Calculations on a Cr atom occupying a Hf lattice site in GeHf3O8 (P-43m) with r2SCAN with HSE06 band edges yield an E_CBM - E(2−/4−) of 0.40 eV.
Calculations on Sb vacancy in hexagonal GeSb2Te4 (R-3m) with DFT-HSE06 yield an E_CBM - E(0/−) of 0.59 eV, an E_CBM - E(−/2−) of 0.59 eV and an E_CBM - E(2−/3−) of 0.59 eV.